First-principles data

| formula | space group | system | method | remark | result | measured |
|---|---|---|---|---|---|---|
| orthorhombic ordered In0.5Al0.5P0.5As0.5 | Pmm2, no. 25 | -1% (001) biaxial strain | r2SCAN+D4 | - | orientationally averaged effective hole mass (harmonic average) 0.232 m_0; energy relative to the unstrained structure 1.667 meV/atom; average of the two in-plane principal stresses (tension taken as positive) -1.112 GPa | - |
| rhombohedral BeZnSe2 | R3m, no. 160 | ε_biax = +1.5% in the (0001) plane, all other strains zero | DFT-r2SCAN | - | orientationally averaged effective hole mass (harmonic average) 0.366 m_0; energy relative to the unstrained structure 4.390 meV/atom; average of the two in-plane principal stresses (tension taken as positive) 2.423 GPa | - |
| tetragonal calcium acetylide | I4/mmm, no. 139 | at p = 5 GPa | DFT-PBE | doubtful | orientationally averaged effective hole mass (harmonic average) 2.183 m_0 | - |
| w-boron nitride | - | at p = 7.5 GPa | WC | - | orientationally averaged effective hole mass (harmonic average) 0.697 m_0 | - |
| rock-salt MgS | Fm-3m | - | PBEsol+D3 | - | orientationally averaged effective hole mass (harmonic average) 0.485 m_0 | - |
| tetragonal ordered Ga0.75Al0.25N | I-42m, no. 121 | - | DFT-PBEsol | - | orientationally averaged effective hole mass (harmonic average) 0.454 m_0 | - |
| wurtzite boron phosphide | - | - | WC | - | orientationally averaged effective hole mass (harmonic average) 0.365 m_0 | - |
| tetragonal Ga2AlP3 | I-4m2, no. 119 | - | DFT-PBEsol | - | orientationally averaged effective hole mass (harmonic average) 0.252 m_0 | - |
| B4PN3 | Cm | - | DFT-PBE | - | orientationally averaged effective hole mass (harmonic average) 0.349 m_0 | - |
| tetragonal TiSnS4 | I-4, no. 82 | - | AM05 | - | orientationally averaged effective hole mass (harmonic average) 0.884 m_0 | - |
| delafossite ScCuO2 | R-3m | - | DFT (LDA) | doubtful | orientationally averaged effective hole mass (harmonic average) 0.887 m_0 | - |
| zinc blende cadmium(II) sulfide | F-43m, no. 216 | at p = 4 GPa | DFT-PBEsol | - | orientationally averaged effective hole mass (harmonic average) 0.282 m_0; G_H 14.51 GPa; polycrystalline Young's modulus (Hill) 41.05 GPa; elastic stiffness constant C11 89.76 GPa; elastic stiffness constant C12 74.78 GPa | CdS (P63mc) at ambient pressure: hole mass 0.8 m_e (300 K), Young's modulus 45 GPa; CdS (hexagonal, P63mc) at ambient pressure: shear modulus 15 GPa (293 K, polycrystal average from single-crystal data) |
| cubic Li3AgCl4 | Pm-3m, no. 221 | - | DFT-PBE | - | orientationally averaged effective hole mass (harmonic average) 0.593 m_0; mixing enthalpy with respect to Fm-3m AgCl and Fm-3m LiCl 32.23 meV/atom | - |
| cubic zinc(II) oxide | F-43m, no. 216 | - | DFT-PBE | - | orientationally averaged effective hole mass (harmonic average) 0.350 m_0 | ZnO (wurtzite, P63mc): hole mass 0.59 m_e |
| magnesite (magnesium carbonate) | - | - | DFT-PBEsol | - | orientationally averaged effective hole mass (harmonic average) 3.155 m_0 | - |
| tetragonal CdPbS2 | P-4m2, no. 115 | - | GLLB-SC | - | orientationally averaged effective hole mass (harmonic average) 0.862 m_0 | - |
| trigonal SrGaGeH | P3m1, no. 156 | - | DFT-PBEsol | - | orientationally averaged effective hole mass (harmonic average) 0.207 m_0; G_H 42.61 GPa; polycrystalline Young's modulus (Hill) 100.6 GPa; elastic stiffness constant C11 140.7 GPa; elastic stiffness constant C12 32.27 GPa | - |
| tetragonal Ga2InN3 | I-4m2, no. 119 | - | DFT (LDA) | - | orientationally averaged effective hole mass (harmonic average) 0.251 m_0 | - |
| vacancy-ordered double perovskite rubidium hexachlorotitanate | - | - | DFT-PBE | doubtful | orientationally averaged effective hole mass (harmonic average) 1.619 m_0 | - |
| rhombohedral BeHgS2 | R3m, no. 160 | uniaxial strain ε = +1.2% along [0001] | DFT-PBEsol | - | orientationally averaged effective hole mass (harmonic average) 0.302 m_0; G_H 29.75 GPa; polycrystalline Young's modulus (Hill) 78.00 GPa; elastic stiffness constant C11 95.27 GPa; elastic stiffness constant C12 41.34 GPa | - |
| wurtzite aluminum nitride | - | +2% (0001) biaxial strain | revPBE | - | orientationally averaged effective hole mass (harmonic average) 0.646 m_0 | - |
| cubic boron arsenide | F-43m, no. 216 | -1.5% (001) biaxial strain | PBE+D4 | - | orientationally averaged effective hole mass (harmonic average) 0.230 m_0; energy relative to the unstrained structure 6.210 meV/atom; average of the two in-plane principal stresses (tension taken as positive) -4.983 GPa | - |
| rhombohedral zinc germanium nitride | R-3m, no. 166 | +1.2% (0001) biaxial strain | mBJ | - | orientationally averaged effective hole mass (harmonic average) 0.723 m_0 | - |
| rock-salt PbSe | Fm-3m | +1.5% uniaxial strain along [001] | SCAN | - | orientationally averaged effective hole mass (harmonic average) 0.129 m_0; energy relative to the unstrained structure 2.608 meV/atom; tension-positive uniaxial stress 1.811 GPa | unstrained PbSe (Fm-3m): hole mass 0.34 m_e (300 K) |